DFT results

γ-Si3N4
functional: AFQMC on cohesion (against r2SCAN)
AFQMC correction to E_coh: 0.11 eV per atom

Au2GeSiP2 in P1, triclinic
functional: AFQMC on cohesion (against r2SCAN+rVV10)
AFQMC correction to E_coh: -0.19 eV per atom

spinel Zr3N4
functional: AFQMC on cohesion (against r2SCAN)
AFQMC correction to E_coh: 0.21 eV per atom

rhombohedral double perovskite Ba2BiSbO6
functional: AFQMC on cohesion (against r2SCAN)
AFQMC correction to E_coh: 0.00 eV per atom

Mg2Sc3ZrON5 in Pm
functional: AFQMC on cohesion (against r2SCAN)
AFQMC correction to E_coh: -0.01 eV per atom

zircon (ZrSiO4)
functional: AFQMC on cohesion (against r2SCAN)
AFQMC correction to E_coh: 0.08 eV per atom

LiInS in P4/nmm, tetragonal
functional: AFQMC on cohesion (against r2SCAN+rVV10)
AFQMC correction to E_coh: -0.01 eV per atom

AuGeP in Cc, monoclinic
functional: AFQMC on cohesion (against r2SCAN+rVV10)
AFQMC correction to E_coh: -0.18 eV per atom

fluorite-type BaF2
functional: AFQMC on cohesion (against r2SCAN)
AFQMC correction to E_coh: -0.09 eV per atom

LiPN2 in P41212, tetragonal
functional: AFQMC on cohesion (against r2SCAN)
AFQMC correction to E_coh: 0.05 eV per atom

SrCaZr2N2S2F2 in Pmm2
functional: AFQMC on cohesion (against r2SCAN)
AFQMC correction to E_coh: 0.06 eV per atom

Ba2SrSeO6 in Fm-3m, cubic
functional: AFQMC on cohesion (against r2SCAN)
AFQMC correction to E_coh: -0.02 eV per atom